| compound | symmetry | case | method | remark | result |
|---|---|---|---|---|---|
| amorphous InGaZnO_x (In/Ga/Zn molar ratio 2/3/1) | - | O atom (bonded to 1 In, 1 Ga and 1 Zn; 3.76 Å from the defect) at an O vacancy holding one H (charge +1; as H on metal; the missing O was bonded to 1 In, 2 Ga and 1 Zn; nearest metals Ga at 2.0 Å, Zn at 2.1 Å, In at 2.3 Å, Ga at 2.4 Å and Ga at 3.4 Å) | HSE06 on r²SCAN geometries | such values missed their lab check; a learned potential made the glass; includes a lasting rearrangement of the glass | quadrupole coupling C_Q of ¹⁷O 4.93 MHz |
| reaction of H2O2 with Si(OH)2(NHSiH3)2 in water to give SiH3(NH2) and Si(OH)2(OOH)(NHSiH3) | - | 1 mol dm⁻³ in pure water, undissociated forms, no explicit solvent | PBE0-D3(BJ)/SMD//B3LYP-D4 | checked against only a few measurements | Gibbs energy of reaction at 25 °C -9.1 kJ/mol |
| ordered Hf0.5Zr0.5O2 | #7 | Si–O complex (Si_Hf–O_i), polar orthorhombic phase, Hf and Zr in alternate (001) planes, charge -1, spin 1/2, about C1 symmetry, nucleus: Hf with 7 O at 2.04 to 2.22 Å, 3.42 Å from the atom with the most spin | PBEsol on HSE06 geometries | this charge is never the stable one | net spin on the atom (in its Voronoi cell) 0.008 electrons |
| monoclinic HfO2 | #14 | W–vacancy complex (WHf–VO), charge +1, spin 1/2, on the O site with 4 Hf at a mean 2.20 Å, about C1 symmetry, nucleus: Hf with 7 O at 2.03 to 2.25 Å, 3.34 Å from the atom with the most spin | PBEsol on HSE06 geometries | - | net spin on the atom (in its Voronoi cell) 0.002 electrons |